Calculated properties

[EV93] RbLiTeO4 (I-4): mean electron mass = 0.78 electron masses
[DFT (PBEsol)] I5InK2 (C2): mean electron mass = 0.45 electron masses
[r2SCAN+D4] AgCa2I6Li (R3): mean electron mass = 0.51 electron masses
[rVV10] NiSnSeS2 (C2/m): mean electron mass = 0.37 electron masses
[MS-PBEl] BaSiS3 (C2/m): mean electron mass = 0.74 electron masses
[r2SCAN meta-GGA] AlAsGa4In2Sb6 (Cm): mean electron mass = 0.03 electron masses
[r2SCAN meta-GGA] Cs2ScInTe4 (C2): mean electron mass = 0.64 electron masses
[MGGAC] MgS2SeSn2 (I4/mmm): mean electron mass = 0.35 electron masses